LaYIr2Zn (space group Pmmm), 1 + 1 superlattice by DFT-PBEsol => density of states within about 0.4 eV of the Fermi level 0.604 states/eV per atom
NbRu3 (space group P63/mmc) by DFT-PBEsol => density of states within about 0.4 eV of the Fermi level 1.166 states/eV per atom
BaCo2Fe2P4Sr (space group C222), 1:1 superlattice by HSE03 => density of states within about 0.4 eV of the Fermi level 0.286 states/eV per atom
YPt2B2C (yttrium platinum borocarbide) (space group I4/mmm) by WC => density of states within about 0.4 eV of the Fermi level 0.328 states/eV per atom
AgCu2 (space group Cmcm) by DFT-PBEsol => density of states within about 0.4 eV of the Fermi level 0.306 states/eV per atom
In2SSe (space group P4/nmm), 2:2 superlattice by DFT (LDA) => density of states within about 0.4 eV of the Fermi level 0.449 states/eV per atom
CCrHfN (space group I-4m2), 1:1 superlattice by DFT (LDA) => density of states within about 0.4 eV of the Fermi level 0.550 states/eV per atom, spin polarisation near the Fermi level 35.87 %, largest spin moment on one atom 2.014 μB, magnetocrystalline anisotropy (positive for an easy axis) -0.028 meV/atom, magnetocrystalline anisotropy per volume (positive for an easy axis) -0.452 MJ/m³, orbital moment of the most magnetic element -0.013 μB
WMoRh2 (space group P4/mmm) by TM => density of states within about 0.4 eV of the Fermi level 0.594 states/eV per atom
SrCaNb2O6 (space group P4/mmm), 2 + 2 superlattice by DFT-HSE06 => density of states within about 0.4 eV of the Fermi level 0.214 states/eV per atom
Ni4BC (space group P-6m2), 1 + 1 superlattice by DFT-HSE06 => density of states within about 0.4 eV of the Fermi level 0.328 states/eV per atom
AlPdY2 (space group Amm2) by r2SCAN+rVV10 => density of states within about 0.4 eV of the Fermi level 0.860 states/eV per atom
TiPt4 (space group R-3m) by DFT-r2SCAN => density of states within about 0.4 eV of the Fermi level 0.984 states/eV per atom
HfSe4V (space group P-3m1) by rVV10 => density of states within about 0.4 eV of the Fermi level 0.498 states/eV per atom, spin polarisation near the Fermi level 69.19 %, largest spin moment on one atom 1.215 μB
BaCo2Ga4Mg2Sr (space group P4/mmm), 1:1 superlattice by DFT-r2SCAN => density of states within about 0.4 eV of the Fermi level 0.543 states/eV per atom, shear modulus (Hill average) 39.84 GPa, Young's modulus (Hill average) 98.91 GPa, elastic constant C11 172.3 GPa, elastic constant C12 16.68 GPa, elastic constant C13 11.80 GPa
In4STe (space group Cm), 1:1 superlattice by DFT-r2SCAN => density of states within about 0.4 eV of the Fermi level 0.269 states/eV per atom
simple hexagonal tin by r2SCAN-L => density of states within about 0.4 eV of the Fermi level 0.492 states/eV per atom
AlInNd2 (space group P4/mmm) by PBEsol+SOC => density of states within about 0.4 eV of the Fermi level 3.161 states/eV per atom, largest spin moment on one atom 3.121 μB, largest orbital moment on one atom, in size 2.350 μB
Pd3S (space group Cmcm) by TASK => density of states within about 0.4 eV of the Fermi level 0.471 states/eV per atom
YPt2Ga2 (space group P4/nmm) by DFT-PBEsol => density of states within about 0.4 eV of the Fermi level 0.492 states/eV per atom
BaGe2PdRu (space group I-4m2) by DFT (LDA) => density of states within about 0.4 eV of the Fermi level 0.384 states/eV per atom
TiTe (titanium monotelluride) (space group P-6m2) by DFT (LDA) => density of states within about 0.4 eV of the Fermi level 0.616 states/eV per atom
TaTiSi4 (space group F222), 1 + 1 superlattice by DFT-PBEsol => density of states within about 0.4 eV of the Fermi level 0.282 states/eV per atom, shear modulus (Hill average) 130.6 GPa, Young's modulus (Hill average) 313.4 GPa, Poisson's ratio (Hill average) 0.200, longitudinal speed of sound in a polycrystal 7.200 km/s, transverse speed of sound in a polycrystal 4.408 km/s
CoNiPt2 (space group Pmmm), 2 + 2 superlattice by PBEsol+SOC => density of states within about 0.4 eV of the Fermi level 1.331 states/eV per atom, largest spin moment on one atom 1.825 μB, largest orbital moment on one atom, in size 0.115 μB
AlScTe2 (space group P-6m2), 2:2 superlattice by DFT (LDA) => density of states within about 0.4 eV of the Fermi level 0.488 states/eV per atom
Ti2Pb (space group Cmcm) by DFT-HSE06 => density of states within about 0.4 eV of the Fermi level 0.793 states/eV per atom
Mn2FeGa (space group P4/mmm) by DFT-PBEsol => density of states within about 0.4 eV of the Fermi level 0.885 states/eV per atom, spin polarisation near the Fermi level 13.52 %, shear modulus (Hill average) 80.51 GPa, Young's modulus (Hill average) 211.3 GPa, elastic constant C11 302.0 GPa, elastic constant C12 92.25 GPa
MnNi2Ta (space group I4/mmm) by DFT-r2SCAN => density of states within about 0.4 eV of the Fermi level 0.637 states/eV per atom, spin polarisation near the Fermi level -47.77 %, largest spin moment on one atom 2.904 μB
BaTiS3 (barium titanium sulfide) (space group Pm-3m) by SCAN => density of states within about 0.4 eV of the Fermi level 0.208 states/eV per atom
PtSi2Ti (space group Cmcm) by DFT-r2SCAN => density of states within about 0.4 eV of the Fermi level 0.312 states/eV per atom
HfTiInGa (space group P4mm) by DFT-HSE06 => density of states within about 0.4 eV of the Fermi level 0.500 states/eV per atom
FeN4Ru (space group P21212), 2:2 superlattice by DFT-r2SCAN => density of states within about 0.4 eV of the Fermi level 0.573 states/eV per atom
InTi3 (space group Pmmn) by MS-B86bl => density of states within about 0.4 eV of the Fermi level 1.028 states/eV per atom